DFT results

compound, system, method, remark, result
elementary step CNH2* → CNH* + H* on the Al-terminated (110) surface of γ-TiAl, -, rev-vdW-DF2, not checked against measurements, reaction energy (each species adsorbed separately) -0.36 eV
bare Cu(111) surface, "reaction Hf(NMe2)4 → C8H23HfN4* + H* (by C-H scission; Hf(NMe2)4 = tetrakis(dimethylamido)hafnium) at a full inhibitor layer of pivalic acid (bound by tBuCOOH → C5H9O2* + ½ H2; 3.4 per nm²), slab cell with a surface area of 1.48 nm²", optB88-vdW//r2SCAN+rVV10, "not checked against measurements; a product has no bond to the surface, and might desorb; the inhibitors move aside, over an unknown barrier", reaction energy (from the separated reactants to the adsorbed products) 0.45 eV
reaction Mo(CH3NCH2)(N(CH3)2)3* → Mo(N(CH3)2)3* + CH3NCH2* on Si-terminated hexagonal MoSi2(10-11), -, r2SCAN+rVV10//rev-vdW-DF2, this method puts whole depositions too far uphill, reaction energy (each species adsorbed separately) -1.31 eV
the reaction Ta(CH3)3Cl2* → Ta(CH3)2Cl2* + CH3* on N-terminated ε-TaN(10-11), -, r2SCAN+rVV10//rev-vdW-DF2, this method puts whole depositions too far uphill, reaction energy (each species adsorbed separately) -1.20 eV
the reaction NH* + O* → OH* + N* on Co/Si-terminated CoSi(100), -, r2SCAN+rVV10//rev-vdW-DF2, not checked against measurements; the energy of spin polarization is rev-vdW-DF2's; the slab's lower magnetic state isn't used, reaction energy (each species adsorbed separately) 0.34 eV
the reaction MoO2Br2* + H* → MoO2Br* + HBr* on Mo(110), -, r2SCAN+rVV10//rev-vdW-DF2, this method puts whole depositions too far uphill, reaction energy (each species adsorbed separately) 2.54 eV
the reaction chd* → cyclo[CH2CHCHCHCHCH]* + H* on Ru(10-15), "chd: 1,3-cyclohexadiene", RPBE//rev-vdW-DF2, not checked against measurements, reaction energy (each species adsorbed separately) -0.31 eV
elementary step CH2CH* + O* → C2H2* + OH* on Rh(211), -, optB88-vdW//rev-vdW-DF2, not checked against measurements, reaction energy (each species adsorbed separately) -0.49 eV
4H-polytype SiC(0001) otherwise covered by H, "reaction SiCl2(g) → SiCl2* (addition to dangling bonds; the Si atom bridges the two sites) at two neighbouring top atoms (bare Si and bare Si), lateral cell area of 0.98 nm²", r2SCAN+rVV10, not checked against measurements; its electronic state is in doubt, reaction energy (from the separated reactants to the product) -2.91 eV
OH-terminated amorphous SiO2 (4.1 OH nm⁻²), "reaction O-H* + MoO2Cl2 → O-MoO2Cl* + HCl at a full inhibitor layer of butyltrihydroxysilane (bound by Si(nBu)(OH)3 + H* → SiC4H11O2* + H2O; 2.8 per nm²), slab cell with a surface area of 1.45 nm²", r2SCAN+rVV10, not checked against measurements; one patch of a glass that a learned potential made; the separated products may be too high; the slab has a lower form, reaction energy (from the separated reactants to the separated products) 0.38 eV
clean TiN (100) facet, "reaction [C4H9S]* + RuO4 → [C4H9S]ORuO3* at a full inhibitor layer of butanethiol (bound by BuSH → C4H9S* + ½ H2; 5.6 per nm²), slab cell with a surface area of 1.78 nm²", optB88-vdW//r2SCAN+rVV10, not checked against measurements; other bonds change too; the reference layer relaxed to a lower form, reaction energy (from the separated reactants to the adsorbed products) -2.16 eV
reaction TiBr* + H* → Ti* + HBr* on Si-terminated C54-TiSi2(111), -, rev-vdW-DF2, this method puts whole depositions too far uphill, reaction energy (each species adsorbed separately) 2.22 eV